Calculated properties

A neutral vacant calcium site (VCa) in a sheet of Br6Ca2Mn (27-atom cell) was studied in r²SCAN, where its total magnetic moment per cell equals 13 Bohr magnetons and its largest single-site spin moment (m_max) equals 4.558 Bohr magnetons.